First-principles data

Calculations on CaAu2 (Imma) with r2SCAN+rVV10 yield a width of the hyperbolic range of photon energy of 0.00 eV, a chroma C* of 7, a lightness L* of 79, a redness a* of -7, a yellowness b* of 1 and a least plasma energy over polarisations of 4.68 eV. Calculations on GaZr₂N (P6₃/mmc, No. 194) with r2SCAN with the coupling to phonons yield a Sommerfeld coefficient γ in r2SCAN, with any correction for spin-orbit coupling of 4.68 mJ/(mol K²).